Compound	Symmetry	Case	Method	Remark	Result
HfZrTi2Mo2N6	Pm	+1% biaxial strain in the (001) plane	r2SCAN meta-GGA	-	average DOS within approximately ±0.4 eV of the Fermi level 0.301 states/eV per atom; E_strain 2.931 meV atom⁻¹; average in-plane stress (σ_xx + σ_yy)/2 (tensile > 0) 4.515 GPa
titanium orthosilicate	#216	-	optB88-vdW	doubtful	CBM effective mass 3.48 m_e
ordered NiGe0.25Si0.75	#4	external pressure of 10 GPa	r2SCAN meta-GGA	-	average DOS within approximately ±0.4 eV of the Fermi level 0.325 states/eV per atom
LaNbO3	#221	-	vdW-DF-cx	without LO-TO splitting	highest phonon wavenumber at q = 0 (without LO–TO splitting) 674 cm-1